We ran DD-PBE0 on a Ga dopant on a B site (next to 3 P and 1 Sb) in B₃P₂Sb (No. 44) (1/27 substitution) and found that its theoretical widest gap in the density of states around EF is 1.083 eV and its theoretical E_LUMO − E_HOMO is 1.083 eV.

We ran r²SCAN on Ga₂HgS₂Se₂ (No. 5) and found that its theoretical widest gap in the density of states around EF is 1.633 eV and its theoretical E_LUMO − E_HOMO is 1.633 eV.